{"formula": "W2NiB2", "sg": "Immm", "xc": "GGA-PBEsol", "θD^el [K]": 575.7}
{"formula": "Na2Tl2Se5S", "sg": "Cm", "xc": "PET-MAD-S 1.6 (machine-learned potential)", "remark": "doubtful: it relaxed to a cell whose proportions differ from the given one's by over 8%", "θD^el [K]": 148.8}
{"formula": "LiRhS2", "sg": "P-3m1", "xc": "GGA-PBEsol", "θD^el [K]": 394.3}
{"formula": "RuIr", "sg": "P4/mmm", "xc": "GGA-PBEsol", "θD^el [K]": 512.5}
{"formula": "LaGeNO2", "sg": "Imma", "xc": "GGA-PBEsol", "θD^el [K]": 525.9}
{"formula": "Ra2LaBiO6", "sg": "C2/m", "xc": "r2SCAN meta-GGA", "θD^el [K]": 275.3}
{"formula": "LiLaSe2", "sg": "R-3m", "xc": "GGA-PBEsol", "θD^el [K]": 231.5}
{"formula": "AuSbO4", "sg": "C2/c", "xc": "GGA-PBEsol", "θD^el [K]": 244.8}